Calculated properties

β-Si₃N₄(0001) with 6.0 NH₂/nm² and 6.0 NH/nm², band of the scissor of CH2 bonded to two C (2 modes per cell) at the reacting site after the step Ru(chd)(CO)3 → Ru(chd)(CO)2* + CO (chd = 1,3-cyclohexadiene), slab model with a cell area of 1.5 nm²
functional: r2SCAN+rVV10
remark: such values missed their lab check in r2SCAN+rVV10; the product may have lower forms
harmonic wavenumber (intensity-weighted mean): 1501 cm-1
harmonic wavenumber with D in place of H: 1100 cm-1

hydroxylated α-cristobalite SiO₂(101) (single silanols, 4.9 OH/nm²), band of the bend of OH bonded to Si (the lower in wavenumber of 2 such; one mode per cell) at the reacting site after the step Al-O-H* + Hf(NMe2)4 → Al-O-Hf(NMe2)3* + HNMe2 (earlier: AlMe3 monomer binds at O-H and loses Me as CH4, then H2O replaces the grafted group's Me with OH, releasing CH4 (twice)), slab model with a cell area of 1.6 nm²
functional: r2SCAN+rVV10
remark: such values missed their lab check in r2SCAN+rVV10; the product may have lower forms
harmonic wavenumber: 1117 cm-1
harmonic wavenumber with D in place of H: 826 cm-1

HfO2 (space group Pca21), N on O's site next to Si on Hf's site, charge +1, at a 3-fold site of O, C1 symmetry, local vibrational mode: the highest of 3, shared by the defect's N and Si
functional: RPBE at r2SCAN's lattice
remark: its lab check passed, but had no case like this
harmonic wavenumber: 918 cm-1

pristine α-Al₂O₃(0001), band of the symmetric N-C stretch of CH3 bonded to N (mixed with the rock of CH3 bonded to N; the higher in wavenumber of 2 such; one mode per cell) at the reacting site after the step SiMe2(NMe2)2 → SiMe2(NMe2)* + NMe2*, slab model with a cell area of 1.4 nm²
functional: r2SCAN+rVV10
remark: such values missed their lab check in r2SCAN+rVV10; other bonds also changed, which the equation doesn't show; the product may have lower forms
harmonic wavenumber: 1001 cm-1
harmonic wavenumber with D in place of H: 854 cm-1

bare Si(001)-2×1, band of the antisymmetric Ge-H stretch of GeH2 bonded to two Ge (one mode per cell) at the reacting site after the step Ge2H6(g) → Ge2H5* + H* (at neighbouring atoms of two dimers in one row (bare Si and bare Ge)), slab model with a cell area of 2.4 nm²
functional: rev-vdW-DF2
remark: the product may have lower forms
harmonic wavenumber: 2063 cm-1

bare Ru(0001), band of the rock of CH3 bonded to O (2 modes per cell) at the reacting site before the step OMe* → O* + CH3* (earlier: OMe is adsorbed alone), 1.0 nm² cell
functional: PBEsol
remark: such values missed their lab check in r2SCAN+rVV10
harmonic wavenumber (intensity-weighted mean): 1106 cm-1

bare (110)-oriented Mo, band of the bend of SiH bonded to four Mo (the higher in wavenumber of 2 such; one mode per cell) at the reacting site before the step SiH2* → SiH* + H* (earlier: SiH4 dissociates at its bond to H, then the fragment gives H to the face), slab model with a cell area of 1.1 nm²
functional: r2SCAN+rVV10
remark: such values missed their lab check in r2SCAN+rVV10
harmonic wavenumber: 599 cm-1
harmonic wavenumber with D in place of H: 440 cm-1

a-InGaZnO₄ terminated by OH at an areal density of 6.9 nm⁻², band of the rock of CH3 bonded to C (the 2nd highest in wavenumber of 4 such; one mode per cell) at the reacting site before the step O-AlMe(OiPr)* + H2O → O-Al(OH)(OiPr)* + CH4 (earlier: AlMe2(OiPr) monomer binds at O-H and loses Me as CH4), slab model with a cell area of 1.2 nm²
functional: rev-vdW-DF2
remark: such values missed their lab check in r2SCAN+rVV10; one small patch, and a learned potential made the glass
harmonic wavenumber: 1097 cm-1

adsorbate-free GaN(101̄0), band of the symmetric Mo-N stretch of N bonded to three Ga and Mo (mixed with the Ga-N stretch of N bonded to three Ga and Mo; one mode per cell) at the reacting site after the step MoO2Cl2 → MoO2Cl* + Cl*, slab model with a cell area of 1.0 nm²
functional: PBEsol
remark: the product may have lower forms
harmonic wavenumber: 676 cm-1

CuAu-I ordered In₀.₅Ga₀.₅As (space group P4̄m2, No. 115), pair made of a substitutional Sn impurity at the In site and a substitutional C impurity at the As site, In and Ga in alternate (001) planes (the real alloy is mostly random), charge 0, Cs symmetry, local vibrational mode: the 2nd highest of 3
functional: PBEsol at r2SCAN's lattice
harmonic wavenumber (64-site cell, one k-point): 522 cm-1

cubic gallium monoarsenide, pair made of a Ga vacancy and a substitutional Be impurity at the Ga site, charge -1, Cs symmetry, local vibrational mode: the 3rd highest of 3
functional: PBEsol at r2SCAN's lattice
remark: the ground state's spin is unsure
harmonic wavenumber (64-site cell, one k-point): 451 cm-1

w-aluminium nitride, pair made of a N self-interstitial and a N self-interstitial, charge +2, Cs symmetry, local vibrational mode: the 4th highest of 4, mostly of atoms other than the defect's N and N, in a phonon gap
functional: r2SCAN
remark: its lab check passed, but had no case like this
harmonic wavenumber: 595 cm-1

(0001)-oriented SiC (4H polytype) with one hydrogen atom bonded to each uppermost silicon atom, gain peak (mostly the Si-H stretch of SiH bonded to three C) in the infrared difference spectrum (after less before, reacting groups only, field normal to the surface, 20 cm-1 line width) of the step Si-H* + Hf(NMe2)4 → Si-Hf(NMe2)3* + HNMe2, slab model with a cell area of 1.0 nm²
functional: r2SCAN+rVV10
remark: the product may have lower forms
harmonic wavenumber: 2150 cm-1

hydroxylated (111) facet of bixbyite-structured Y₂O₃ with 3.1 bridged OH groups/nm², band of the O-H stretch of OH bonded to three Y (one mode per cell) at the reacting site before the step O-H* + SiMe3(NMe2) → O-SiMe3* + HNMe2, slab model with a cell area of 1.9 nm²
functional: PBEsol
remark: such values missed their lab check in r2SCAN+rVV10
harmonic wavenumber: 3719 cm-1

(001)-oriented Si₀.₅Ge₀.₅ (2×1 surface, H-capped apart from the active site), band of the umbrella of GeH3 bonded to Si (2 modes per cell) at the reacting site after the step Ge2H6(g) → GeH3* + GeH3* (at the two atoms of one dimer (bare Si and bare Si)), slab model with a cell area of 2.5 nm²
functional: r2SCAN+rVV10
remark: the product may have lower forms
harmonic wavenumber (intensity-weighted mean): 772 cm-1
harmonic wavenumber with D in place of H: 554 cm-1

2H-moly disulfide, pair made of a substitutional P impurity at the S site and a substitutional O impurity at the S site, 2H polytype, at the measured lattice, charge -1, C3v symmetry, local vibrational mode: the 3rd highest of 3, mostly of atoms other than the defect's O and P, in a phonon gap
functional: r2SCAN
remark: its lab check passed, but had no case like this
harmonic wavenumber: 248 cm-1